Simulation summary

| Compound | Space group | System | lab value | Method | Remark | Result |
|---|---|---|---|---|---|---|
| TiIr on β-Ga2O3(100) | - | - | - | DFT-r2SCAN | - | interface energy per unit area -1.09 J/m² |
| cubic barium palladium indium oxide (Ba2PdInO6) | Fm-3m | - | - | DFT-HSE06 | - | theoretical E_gap 0.24 eV |
| La2IrPt3Ga4 | P-4m2 | - | - | DFT-r2SCAN | - | EFG Vzz (Ir) 6.29 ×10²¹ V/m²; (Vxx − Vyy)/Vzz at the Ir site 0.00 |
| monoclinic BaW2TeO9 | P2_1 | Nb-for-W substitution, Wyckoff position 2a (0.28, 0.52, 0.26) | - | r2SCAN with HSE06 band edges | - | acceptor level (-/0) above Ev 1.20 eV; acceptor level (-/0) below Ec 3.41 eV |
| rhombohedral barium lanthanum oxide (Ba3La4O9) | R3 | hole carriers | - | HSE06 + spin-orbit coupling | - | peak τ-scaled power factor σS²/τ at 900 K 15 ×10¹⁰ W/(m K² s) |
| hexagonal Ba3Sr3Ag2Au intermetallic | P-62m | 197Au Mössbauer parameters | - | DFT-r2SCAN | - | Au quadrupole splitting 0.31 mm/s; EFG Vzz (Au) 2.96 ×10²¹ V/m²; (Vxx − Vyy)/Vzz at the Au site 0.00 |
| La4Ru2Pt | Cc | - | - | DFT-r2SCAN | - | EFG Vzz (Pt) -16.2 ×10²¹ V/m²; (Vxx − Vyy)/Vzz at the Pt site 0.61 |
| chalcopyrite CuInSe2 | I-42d | on the HSE06 structure | band gap 1.02 eV (chalcopyrite, approximate) | G0W0@HSE06 | - | theoretical E_gap 1.10 eV |
| Pu2N2Se | P63/mmc | - | - | DFT-r2SCAN | - | magnetization M 1.60 μ_B/atom |
| trigonal SrAs2O6 | P-31m | Cl-for-O substitution | - | r2SCAN with HSE06 band edges | further charges may be stable | ZPL (h⁺ capture at q = -1) 4.37 eV; reorganisation energy λ for hole capture by a centre of charge -1 1.47 eV; mean phonon energy Eph for capture of a hole by the -1 charge state 55 meV; lower bound on the Huang–Rhys factor S for hole capture in charge state -1 26.5; classical barrier ΔEb for non-radiative hole capture in the -1 charge state 1.43 eV; luminescence peak if a centre of charge -1 captures a hole radiatively 2.90 eV |
| tetragonal aluminum bismuth antimonide (Al2BiSb) | I-42d | Sb antisite on the Al site | - | DD-RSH-CAM | - | double acceptor level (2-/-) above Ev 1.35 eV; double acceptor level (2-/-) below Ec 0.00 eV |
| Y4CTe2 | C2/m | - | - | r2SCAN+rVV10 | - | energy above the hull (EAH) 22 meV per atom; cohesive energy of the solid 5.39 eV/atom; electronic DOS g(EF) 0.29 per eV per atom; band-structure Sommerfeld coefficient γ_band 4.76 mJ/(mol K²); heat of formation with spin-orbit effects included -1.089 eV/atom |
| orthorhombic Zr2Ag3Au2 intermetallic | Cmmm | - | - | DFT-r2SCAN | - | EFG Vzz (Au) 20.2 ×10²¹ V/m²; (Vxx − Vyy)/Vzz at the Au site 0.18 |
| ReZr–amorphous SiO2 interface | - | - | - | DFT-r2SCAN | a learned potential made the glass | rigid work of separation 2.641 J/m² |
| orthorhombic Ba4RhSbO8 | Cmmm | - | - | DFT-r2SCAN | - | polaron effective mass mp* (holes) 8.0 m_e |
| Ba3Ir | P63/mcm | 193Ir Mössbauer spectrum | - | r2SCAN+rVV10 | - | Ir isomer shift relative to Ir metal 3.05 mm/s; Ir quadrupole splitting -0.34 mm/s; EFG Vzz (Ir) -2.18 ×10²¹ V/m²; (Vxx − Vyy)/Vzz at the Ir site 0.00 |